Computed values

When the band of the symmetric Si-Cl stretch of Cl bonded to Si (mixed with the skeletal bend at Si bonded to C, two Cl and O; one mode per cell) at the reacting site after the step O-H* + Si(nPr)Cl3 → O-Si(nPr)Cl2* + HCl on a-SiO$_2$ surface at a coverage of 4.1 OH/nm² (computational cell 1.5 nm² in area) is calculated with DFT-PBEsol (remark: not checked against measurements; one small patch, and a learned potential made the glass; the product may have lower forms; less sure, as it couples to atoms that were held; rough, from few k-points), the per-cell infrared absorption intensity summed over x and y in the surface plane is 160 km/mol. When the band of the rock of GeH3 bonded to Ge (2 modes per cell) at the reacting site after the step GeH4(g) + Cl* → GeH3* + HCl(g) (at a surface Ge atom next to Si) on Cl:Si(001)-2×1 (computational cell 2.4 nm² in area) is calculated with r2SCAN+rVV10 (remark: not checked against measurements; this method's intensities are noisy on Si and Ge, and weak ones by twofold or more; the product may have lower forms), the IR intensity per cell from the dynamic dipole normal to the surface is 0.3 km/mol.